Computed values

one N atom replacing one O atom in amorphous In-Ga oxide (In:Ga atomic ratio 1:2) (where the host O had one 1.78 Å bond to Ga and two bonds to In of 2.05 and 2.12 Å) was studied in r2SCAN (remark: a learned potential made the glass; not checked against measurements, and a related check on crystals missed; a single hole may be bound too weakly; one site in one model; includes a lasting rearrangement of the glass; the holes would rather be in the valence band), where its transition level below conduction band (+1/0) equals 1.75 eV and its transition level above valence band (+1/0) equals -0.01 eV. H2 adsorbed on a full inhibitor layer of trimethoxy(propyl)silane (bound by Si(nPr)(OMe)3 → SiC5H13O2* + CH2O* + ½ H2; 2.0 per nm²) on bare W(110) (1.48 nm² cell) was studied in rev-vdW-DF2//r2SCAN+rVV10 (remark: r2SCAN+rVV10 missed its lab check on layers' densities and losses; the reference surface relaxed to a lower form), where its molecular adsorption energy (negative if bound) equals -0.05 eV. Within rev-vdW-DF2, the reaction (CH3)3CNH2* → CH3C(CH2)(CH3)NH2* + H* on Cu(111) is found to have a C-H distance in the transition state (breaking bond) of 1.77 Å, a magnitude of the transition state's imaginary frequency (rigid slab) of 881 cm-1, a net Bader charge on the adsorbate in the transition state of -0.14 e and a zero-point correction to the forward barrier of -0.19 eV. The reaction Si-H* + AlMe2(OiPr) → Si-AlMe(OiPr)* + CH4 (ligand exchange on a hydrogen-ended surface) on H/Si₀.₅Ge₀.₅(100)-(2×1) with 1 H on every dimer atom (in-plane supercell area 1.22 nm²) was studied in rev-vdW-DF2//r2SCAN+rVV10 (remark: not checked against measurements; one random arrangement of the alloy), where its adsorption energy before reaction (negative if bound) equals -0.52 eV, its reaction energy (from the separated reactants to the separated products) equals -0.82 eV, its reaction energy (from the separated reactants to the adsorbed products, before desorption) equals -0.99 eV and its desorption energy of the gaseous product equals 0.17 eV. Within r2SCAN+rVV10, perovskite KTaO3 ((001) film at 0% biaxial strain, space group Pm-3m, pseudocubic axes a ≤ b) (remark: not checked against measurements) is found to have a lattice constant a of 3.982 Å, a lattice constant b of 3.982 Å, a lattice constant c of 3.982 Å, a volume per formula unit of 63.14 Å³ and a mean bond angle at the anions that join octahedra of 180.0 degrees. Within r2SCAN with semicore states, an O atom (bonded to 2 In and 2 Zn at 1.96 to 2.24 Å) in a-InGaZnO₄ obtained at a quenching rate of 270 K ps⁻¹ (pristine structure from quench run 4) (remark: such values missed their lab check; a learned potential made the glass) is found to have a quadrupole coupling C_Q of ¹⁷O of 2.19 MHz. Within HSE06 + Boltzmann transport with a constant mean free path, alpha-Pt₂Si (at the r2SCAN equilibrium geometry) (remark: the same calculation in r2SCAN missed its lab check; the mean Hall coefficient's sign depends on the scattering that is assumed; so anisotropic that a polycrystal's value can lie far from the mean) is found to have an ordinary weak-field Hall coefficient at 295 K (negative if electron-like) (field along a) of -0.306 ×10⁻¹⁰ m³/C, an ordinary weak-field Hall coefficient at 295 K (negative if electron-like) (field along c) of 0.871 ×10⁻¹⁰ m³/C and an ordinary weak-field Hall coefficient at 295 K (negative if electron-like) (averaged over directions) of 0.086 ×10⁻¹⁰ m³/C. Within harmonic transition-state theory on r2SCAN+rVV10//rev-vdW-DF2, the reaction CNC(CH3)(O)NC* → CNC(CH3)NC* + O* on Rh(111) (remark: the same calculation in rev-vdW-DF2 missed its lab check on barriers; the slab's lower magnetic state isn't used) is found to have a log10 of the forward rate constant in s⁻¹ (200 °C) of 11.6, a log10 of the forward rate constant in s⁻¹ (300 °C) of 11.9, a log10 of the forward rate constant in s⁻¹ (400 °C) of 12.1 and a log10 of the backward rate constant in s⁻¹ (300 °C, per site at unit coverages) of -1.5. Within a mean-field microkinetic model on optB88-vdW//rev-vdW-DF2 (worse than guessing on published processes), Al₃Ta-on-Al₃Ta(110) thermal ALD (Al-terminated starting surface, Ta(CH₃O)₅ pulse, then Al(CH₃)₂Cl pulse, then H₂ pulse) (doses: 10 Pa for 2 s then 100 Pa for 10 s then 100 Pa for 10 s, with 5 s purges) (remark: this model missed its lab check; the model has no sink for the precursor's carbon, so any that stays limits growth; saturation is unsure, as dense layers rebuild the surface; self-limited growth, off the film's composition, with solid TaC favoured; not yet steady) is found to have a net Al growth per cycle (200 °C) of 0.00 atoms/nm² and a net Ta growth per cycle (200 °C) of 0.18 atoms/nm². Within r2SCAN+rVV10, the reaction Si-O + HBr → Si-Br + H-O of one molecule with one Si-O bond in phosphosilicate glass with one P to eight Si (modelled as Si32P4O74) (at one 1.61 Å bond picked as typical, with the attacked Si bonded to 4 O, and the leaving O to 2 Si at an angle of 158° to the bond, in the product) (remark: the glass is a bond-switching model) is found to have a Bader charge of the attacked Si of 3.14 e, a Bader charge of the leaving O of -1.47 e, a Bader charge of the molecule's Br of -0.67 e and a Bader charge of the transferred H of 0.66 e. Within transition-state theory on rev-vdW-DF2//r2SCAN+rVV10, the reaction RuCp2 → C10H9Ru* + H* (by C-H scission; RuCp2 = bis(cyclopentadienyl)ruthenium) on bare Ru(0001) (1.01 nm² cell, gas at 10 Pa) (remark: this method missed its lab check on sticking probabilities; a higher saddle may lie on the way; assumes that the H is carried off; crowded by its periodic images; the adsorbed molecule has a nearly broken bond) is found to have a log10 of the net rate per site in s⁻¹, ignoring competing reactions (150 °C) of 4.2, a log10 of the net rate per site in s⁻¹, ignoring competing reactions (250 °C) of 4.2, a log10 of the net rate per site in s⁻¹, ignoring competing reactions (350 °C) of 4.1 and a log10 of the net rate per site in s⁻¹, ignoring competing reactions (450 °C) of 4.1. The reaction [C4H10O3Si]H* + Hf(NMe2)4 → [C4H10O3Si]Hf(NMe2)3* + HNMe2 (Hf(NMe2)4 = tetrakis(dimethylamido)hafnium) at a full inhibitor layer of butyltrihydroxysilane (bound by Si(nBu)(OH)3 + NH2* → SiC4H11O3* + NH3; 3.4 per nm²) on a-Si₃N₄ surface bearing 4.3 NH₂ groups and 4.3 NH groups per nm² (in-plane cell area 1.16 nm²) was studied in rev-vdW-DF2//r2SCAN+rVV10 (remark: not checked against measurements; its edge-sharing tetrahedra may be unusually reactive; one patch of a glass that a learned potential made; the slab has a lower form), where its transition-state energy (relative to the separated reactants) equals 0.04 eV, its activation barrier (from the adsorbed state) equals 0.70 eV, its reaction energy (from the separated reactants to the adsorbed products) equals -0.82 eV and its reaction energy (from the separated reactants to the separated products) equals -0.74 eV. the gas-phase dissociation HfCl3(OtBu)⁺ → HfCl2(OtBu) + Cl⁺ was studied in ωB97M-V//ωB97X-D3(BJ) (remark: not checked against measurements), where its dissociation energy at 0 K equals 8.38 eV. Within PBE0-D3(BJ) on r2SCAN+rVV10 geometries, the reaction Si-N + NH3 → Si-NH2 + H-N of one molecule with one Si-N bond in hydrogenated amorphous silicon nitride (a-SiN:H, 20 at.% H, Si₄₄N₆₂H₂₆ supercell) (for one representative 1.72 Å Si–N bond, attacked Si coordinated by 4 N, leaving N by 3 Si, at 123° and 147° to the breaking bond) (remark: the glass is a bond-switching model; the attacked bond doesn't fully break) is found to have a calculated gap of the cell at Γ (at the transition state) of 5.71 eV and a calculated gap of the cell at Γ (in the product) of 5.58 eV. Within LC-ωPBE-D3(BJ)/SMD//B3LYP-D4 with no outer waters, the aqueous equilibrium [Ru(H2O)6]³⁺ + C3H3N2⁻ ⇌ [Ru(C3H4N2)(OH)(H2O)4]²⁺ + H2O (ligand, in any protonation state: pyrazole) (remark: the same calculation in ωB97M-V/SMD missed its lab check; the method's mean absolute error on like measurements is 8.8 log units) is found to have a log10 of the binding constant at 25 °C of 35.8. the gas-phase dissociative ionization e⁻ + Rh(hfac)(cod) → Rh(cod)⁺ + hfac + 2 e⁻ (cod: 1,5-cyclooctadiene, hfac: hexafluoroacetylacetonato) was studied in r2SCAN-D4//ωB97X-D3(BJ) (remark: not checked against measurements), where its thermochemical threshold energy at 0 K equals 10.75 eV. the electron-induced dipolar dissociation of gaseous ZnF(OH) into F⁻ and Zn(OH)⁺ was studied in B2GP-PLYP-D3(BJ)//ωB97X-D3(BJ) (remark: not checked against measurements), where its thermochemical threshold energy at 0 K equals 10.52 eV. Within r2SCAN+rVV10, the Ag(100) surface carrying 9.0 adsorbed chlorine atoms per nm², with no termination before adsorption (1.33 nm² slab cell) (remark: a rebuilt layer, which a real surface needn't reach) is found to have a mean Bader charge before the modification (surface Ag bonded to 2 Cl of the added atoms) of -0.02 e, a mean Bader charge after the modification (surface Ag bonded to 2 Cl of the added atoms) of 0.25 e, a mean length of the intact back bonds to Ag before the modification (surface Ag bonded to 2 Cl of the added atoms) of 2.872 Å and a mean length of the intact back bonds to Ag after the modification (surface Ag bonded to 2 Cl of the added atoms) of 2.876 Å. Ruddlesden-Popper Sr₂TiO₄ in which La occupies 2 of the Sr sites and Sc occupies 2 of the Ti sites in each 4-formula-unit cell (lowest arrangement found, stress-free, space group Pc, the ideal Ruddlesden-Popper cell's axes a ≤ b, single domain at 0 K and fixed strain) was studied in r2SCAN+rVV10 with PBEsol's Born charges and ε∞ (remark: this method missed its lab check), where its lowest principal static permittivity equals 19.4, its middle principal static permittivity equals 26.5 and its highest principal static permittivity equals 31.5. the wet-etch step in which aqueous F⁻ breaks the Ge-Si bond of the SiGe cluster model Ge(SiH₃)₂F-SiH₃ (direct mechanism with no adduct intermediate, 3 additional explicit waters, etchant concentration 1 mol/L) was studied in ωB97M-V/C-PCM//B3LYP-D4 (remark: this method missed its lab check; ωB97M-V's barriers for Ge and SiGe are far above those from measured etch rates), where its Gibbs energy barrier at 25 °C (largest rise from the reactants or any minimum reached first) equals 138.6 kJ/mol and its log10 of the Eyring rate per bond in s⁻¹ (25 °C, 1 mol/L of etchant) equals -11.5. The reaction W(CO)6 → W(CO)5* + CO* (dissociative adsorption) on adsorbate-free Mo(110) (in-plane supercell area 1.12 nm²) was studied in r2SCAN+rVV10, where its W-C distance at the transition state (a bond that the reaction breaks) equals 2.49 Å and its lower bound on the transition state's imaginary frequency equals 59 cm-1. Within HSE06 on r2SCAN+rVV10 geometries, the ferroelectric orthorhombic phase of HfO₂ with 50% Zr on cation sites, the dopants filling neighbouring cation layers perpendicular to [100] one after another (homogeneous switching, Pca2_1 → Pbcm → Pca2_1 with O crossing the cation planes, stress-free Hf₁₆Zr₁₆O₆₄ cell) (remark: not checked against measurements) is found to have a switching barrier of 181.8 meV per formula unit. The reaction SiH4(g) → SiH3* + H* (dissociative adsorption) at the two atoms of the upper terrace's last dimer (bare Si and bare Si) on clean stepped Si(001)-2×1 with rebonded SB steps (in-plane supercell area 4.73 nm²) was studied in r2SCAN+rVV10 (remark: the steps were kept buckled, though a level form with spins is lower in some methods), where its Si-Si distance at the transition state (a bond that the reaction forms) equals 2.89 Å, its H-Si distance at the transition state (a bond that the reaction forms) equals 1.63 Å, its Si-H distance at the transition state (a bond that the reaction breaks) equals 1.68 Å and its lower bound on the transition state's imaginary frequency equals 165 cm-1. the gas-phase dissociative electron attachment e⁻ + LaMeCl2 → LaCl2 + CH3⁻ was studied in B2GP-PLYP-D3(BJ)//ωB97X-D3(BJ) (remark: not checked against measurements), where its thermochemical threshold energy at 0 K equals 2.70 eV.